Computed values

| Compound | Space group | System | Theory | Remark | Result |
|---|---|---|---|---|---|
| freestanding (111)-oriented HfO2 thin film 4 cation layers thick, cut from the ferroelectric orthorhombic Pca2_1 phase | - | polar c axis, OH⁻ groups added to the positive face and H⁺ ions to the negative face, 1 of each per 45 Å² surface cell | r2SCAN+rVV10 | not checked against measurements | average M–O_2c bond length on the negative polar face 2.00 Å; average Bader charge of O bonded to 2 cations at the negative polar face -1.28 e; average M–O_3c bond length on the negative polar face 2.14 Å; average Bader charge of O bonded to 3 cations at the negative polar face -1.33 e; average M–O_4c bond length on the negative polar face 2.17 Å; average Bader charge of O bonded to 4 cations at the negative polar face -1.33 e |
| a-Co20Al80 | - | melt-quenched, static structure | PBEsol + Kubo-Greenwood | the same calculation in r2SCAN missed its lab check on glasses; a learned potential made the glass | ρ_0 129 μΩ·cm |
| amorphous porous organosilicate (SiCOH) with a 2:3 molar ratio of methyl groups to silicon (Si27C18O45H54 structural model) | - | reaction Si-O + H2O → Si-OH + H-O of one molecule with one Si-O bond, attack at the Si of one SiO3C1 unit, 1.63 Å bond taken as typical, leaving O shared by 2 Si with a bridging angle of 133° | rev-vdW-DF2 on r2SCAN+rVV10 geometries | barely checked against measurements; the glass is a bond-switching model; probably about 0.2 eV too low, to judge by coupled cluster on molecules | reaction barrier measured from the free molecule and the empty glass 1.40 eV; barrier height from the molecule's lowest-energy configuration adjacent to the bond 1.69 eV |
| amorphous InGaZnO4 of low density (5.24 g/cm³) | - | O atom (bonded to 2 Ga and 1 Zn; to 1 In and 2 Ga without the defect; 2.89 Å from the defect) at interstitial H (charge -1; as a hydroxyl; nearest metals Zn at 2.5 Å, In at 2.5 Å, In at 2.6 Å, Zn at 2.6 Å and In at 3.6 Å) | LAK on r2SCAN geometries | such values missed their lab check; a learned potential made the glass; metals trap two of the electrons, and in HSE06 such forms are almost never as stable as charge +1; includes a lasting rearrangement of the glass | ¹⁷O C_Q 4.96 MHz |
| hydroxylated monoclinic ZrO2 (-111) surface with a bridging OH density of 4.5 nm⁻² | - | reaction C6H11O* + H2O → C6H12O + OH* at a full inhibitor layer of 3-hexyne (bound by hexyne + H* → C6H11*; 3.0 per nm²), supercell area 1.33 nm², p_gas = 10 Pa | transition-state theory on HSE06-D3(BJ)//r2SCAN+rVV10 | r2SCAN+rVV10 missed its lab check on layers' densities and losses; the top comes before the co-reactant splits | k_B T² d ln k/dT for the reaction from the adsorbed state at 250 °C 1.60 eV; decadic logarithm of the rate coefficient in s⁻¹ for reaction out of the adsorbed state at 250 °C -2.5; common logarithm of the rate coefficient for the reverse process (per second) at 250 °C 5.3; log10 of the reactive uptake coefficient at 250 °C -8.9 |
| gas-phase reaction IrO3 → IrO2 + O | - | - | r2SCAN-D4//PBE0-D3(BJ) | not checked against measurements | heat of reaction, ΔH, at 298 K 478.9 kJ mol⁻¹ |
| low-cristobalite SiO2(101) (single-silanol coverage: 4.9 nm⁻²) | - | band of the bend of OH bonded to Hf and Si (mixed with the bend of OH bonded to Si; motion of the slab's own bonds; 2 modes per cell) at the reacting site after the step Hf-O-H* + SiH3(NiPr2) → Hf-O-SiH3* + HNiPr2 (earlier: HfCl4 binds at O-H and loses Cl as HCl, then H2O replaces the grafted group's Cl with OH, releasing HCl (three times)), cell covering 1.6 square nanometres | PBEsol | not checked against measurements; the product may have lower forms | out-of-plane IR intensity per cell 98 km/mol |
| Si (silicon) | Fd-3m, No. 227 | knocked-on silicon atom, PKA coordinated by 4 Si, 144-atom supercell, 0 K, recoil direction [0.33 0.32 1], 30° from the direction to a bonded neighbor, impact parameter 1.2 Å with the Si atom 2.0 Å ahead, single trajectory, PKA energy 24.8 eV | r2SCAN molecular dynamics | - | potential energy relative to the perfect crystal at 3.47 fs 1.64 eV; potential energy relative to the perfect crystal at 5.28 fs 3.88 eV; potential energy relative to the perfect crystal at 7.2 fs 6.80 eV; potential energy relative to the perfect crystal at 11.67 fs 8.50 eV; potential energy relative to the perfect crystal at 16.75 fs 6.43 eV; potential energy relative to the perfect crystal at 24.58 fs 7.76 eV |